Computed values

Task: estimate the r²SCAN result for As substituting for Si in plane 3 (site 1, 4 Si neighbors) at the a-Ti0.50Si0.50/Si interface, sample 14.
Answer: extra volume due to the impurity atom 6.26 Å3, energy left over after taking out the dopant atom 0.00017 eV and magnitude of the residual volume change after removing the dopant 0.16 Å3

Task: estimate the HSE06 (CP2K, on a learned potential's structure) result for S jumping along the 135° Si(II)–O–Si(III) linkage (no. 12) in Si(111)/SiO2 interface model A.
Answer: reaction energy of the hop 0.231 eV and activation energy for migration 0.927 eV

Task: estimate the PET-MAD (a learned potential, unrelaxed) result for antimony incorporated in the film on the silicon site surrounded by 3 titanium and 3 silicon atoms (site 1) in sample 15 of silicon contacted with amorphous Ti0.50Si0.50.
Answer: energy of segregation from the bulk -0.628 eV

Q: What does LDA (SIESTA, on a learned potential's structure, basis: double-ζ polarised, transmission mesh ang: 150) give for a Σ11(113) grain boundary in Cu with substitutional S at the loose site in a 4-fold supercell?
A: The RA is 0.3877 fΩ m².

Q: What does PET-MAD (a learned potential) give for adsorbed oxygen on a single-layer Ir skin on Os(0001)?
A: The O adatom adsorption energy (1/4 ML) is -2.56 eV, the adsorption energy E_ads of the O added between 1/4 and 1/2 ML is -2.09 eV, the differential O chemisorption energy (1/2 → 1 ML) is -0.644 eV and the perpendicular O vibrational frequency at 1/4 ML is 462 cm-1.

Task: estimate the PET-MAD (a learned potential) result for a Σ11(332) grain boundary in molybdenum with sulfur occupying interstitial position 1.
Answer: segregation energy per defect -2.04 eV, specific grain-boundary energy 0.386 J/m² and grain boundary excess volume 0.657 Å

Q: What does a tunnelling model on r2SCAN (VASP, relaxed) give for B replacing Ge in atomic plane 1 at an amorphous Ti0.62(Si,Ge)0.38 contact to Si0.5Ge0.5 (sample 3, site 2, nearest neighbours: 3 Ti and 1 Si)?
A: The log10 of the specific contact resistivity in Ω·cm² is -9.05.

Task: estimate the BEEF-vdW (Quantum ESPRESSO) result for oxygen on Rh(111) at -2% strain.
Answer: O adatom adsorption energy (1/4 ML) -1.70 eV, adsorption energy E_ads of the O added between 1/4 and 1/2 ML -1.12 eV, work function shift at 1/4 ML coverage 0.74 eV and perpendicular O vibrational frequency at 1/4 ML 481 cm-1

Q: What does the mean of r2SCAN and BEEF-vdW give for oxygen on a monolayer of Os on Ir on Pd(111) at +8% strain?
A: The O adatom adsorption energy (1/4 ML) is -3.67 eV, the adsorption energy E_ads of the O added between 1/4 and 1/2 ML is -2.76 eV, the differential O chemisorption energy (1/2 → 1 ML) is -1.28 eV, the work function shift at 1/4 ML coverage is 0.15 eV, the perpendicular O vibrational frequency at 1/4 ML is 362 cm-1 and the E(swapped) − E(unswapped) for the top two layers under oxygen is 0.18 eV per atom.

Task: estimate the PET-MAD (a learned potential) result for the Σ5(310) grain boundary of Cu doped interstitially with N at site 1.
Answer: segregation energy per defect -0.483 eV, specific grain-boundary energy 0.562 J/m² and grain boundary excess volume 0.480 Å

Task: estimate the r2SCAN (CP2K, on a learned potential's structure) result for a (10-12) grain boundary in Ru with C in hole 2, in a 2-fold cell.
Answer: RA 0.5323 fΩ m²

Task: estimate the PET-MAD (a learned potential, unrelaxed) result for Se_Si in the film at the a-Ti0.50Si0.50/Si interface (wide sample 4, site 2, coordination: 5 Ti, 2 Si).
Answer: energy of segregation from the bulk -1.41 eV

Q: What does PET-MAD (a learned potential) give for Si hopping along Si⁰-Ge(for Si³⁺)-O at a Si(110)/SiO2 interface, model G (entry 7: Si-Si 2.42 Å, Si-O-Si 128°) at +4.0% strain?
A: The formation energy with respect to the atom in crystalline silicon is 2.08 eV and the reaction energy of the hop is -0.683 eV.

Task: estimate the PET-OMATPES (a learned potential) result for a Σ5 twist (100) grain boundary in Co, second form, with S in hole 1 and S in hole 2.
Answer: segregation energy per defect -2.12 eV, specific grain-boundary energy -0.58 J/m² and grain boundary excess volume 0.801 Å

Task: estimate the a tunnelling model on HSE06 + SOC result for P for Ge in the film (site 3, with 4 Ti, 2 Ge and 1 Si as neighbours) at a contact of amorphous Ti0.50(Si,Ge)0.50 on Si0.5Ge0.5, sample 4.
Answer: log10 of the specific contact resistivity in Ω·cm² -8.89

Q: What does PET-MAD (a learned potential) give for adsorbed oxygen on a single-layer Re skin on W(110) (slab strained by -2%)?
A: The O adatom adsorption energy (1/4 ML) is -3.96 eV, the adsorption energy E_ads of the O added between 1/4 and 1/2 ML is -4.04 eV, the differential O chemisorption energy (1/2 → 1 ML) is -3.50 eV and the perpendicular O vibrational frequency at 1/4 ML is 500 cm-1.